Computed values

* InAlO3 (P6_3/mmc): Boltzmann equation in r2SCAN ratio of coherence conductivity κ_c to total lattice thermal conductivity κ_L at 300 K (BTE with the r2SCAN functional) 0.96 %, max-to-min anisotropy ratio of the phonon thermal conductivity at 300 K from r²SCAN BTE calculations 1.15, κ_lat along the lowest-conductivity axis (T = 300 K, r²SCAN) 26.21 W/m·K, ⟨Γ/ω⟩ (phonon BTE, r2SCAN, 300 K) 1.04 %, r2SCAN BTE lattice thermal conductivity at 300 K, averaged over x, y and z 28.83 W/m·K
* Cd2SeS (P3m1): r2SCAN average volume per atom 27 A^3/atom
* MgCdSeS (P3m1), (11-20) facet: r2SCAN+rVV10 surface energy γ 0.5 J/m2
* cubic Sc3In: r2SCAN net magnetization 0.5 Bohr magnetons per atom; vs lab value: Sc3In (P63/mmc): saturation moment per atom = 0.0413 μB
* Gd(CN2)Cl (P21/m): HSE06 calculated minimum direct energy gap 4.95 eV
* MgBeTe2 (I-42d), temperature: 300, mass of: Mg, mass: 65.4: Boltzmann equation in r2SCAN+rVV10, with Mg's mass set to 65.4 directionally averaged κ_L at 300 K from the r2SCAN phonon BTE with one element's mass altered 9.80 W/m·K, largest eigenvalue of κ_lat (r2SCAN, phonon BTE, T = 300 K, one element's mass altered) 10.27 W/m·K, minimum over directions of the lattice thermal conductivity κ_l at 300 K from r2SCAN Boltzmann transport with mass substitution on one element 8.85 W/m·K, lattice thermal conductivity anisotropy κ_max/κ_min at 300 K with one element's mass changed (BTE, r2SCAN) 1.16, direction-averaged κ_L at 300 K without isotope scattering (r2SCAN phonon BTE, modified atomic mass for one element) 10.24 W/m·K, average phonon linewidth-to-frequency ratio at 300 K from the r2SCAN Boltzmann transport equation with the mass of one element modified 0.64 %
* CuMg(SO4)2 (P2_1/c): r2SCAN+U largest atomic magnetic moment 0.75 μ_B, saturation magnetisation μ_0M_s 0.00 T, ferromagnetic stabilization energy relative to the lowest competing magnetic order -7 meV per magnetic atom
* strontium dialuminate (C2/c), (111) facet: r2SCAN surface energy γ 1.3 J/m2
* Zr5Sb3S (P6_3/mcm): PBEsol average volume per atom 20 A^3/atom
* LiErCl4 (P2/c): PBEsol, with the gap widened to HSE06's (remark: 4f levels left out) optical dielectric constant ε_∞ with the gap opened to match HSE06 2.9, static dielectric constant ε_0 with a scissor correction to the HSE06 gap 9.2
* Al4SbAs3 (P-43m): r2SCAN+rVV10 κ_ph,a (300 K, r2SCAN BTE) 52.79 W/m·K, r2SCAN lattice thermal conductivity κ_L in the b direction at 300 K from the phonon Boltzmann equation 52.79 W/m·K, c-axis phonon thermal conductivity κ_ph at T = 300 K (Boltzmann transport equation, r²SCAN meta-GGA) 52.79 W/m·K, phonon MFP at 50% of cumulative κ_L at 300 K from the Boltzmann transport equation with r2SCAN 375.9 nm, average lattice thermal conductivity κ_L at 300 K without isotope scattering (Boltzmann transport equation, r2SCAN) 53.67 W/m·K, four-phonon scattering fraction for heat-carrying modes at 300 K from the Boltzmann transport equation with r2SCAN 16.0 %
* RbLuCdTe3 (Cmcm), (041) facet: r2SCAN+rVV10 surface energy γ 0.4 J/m2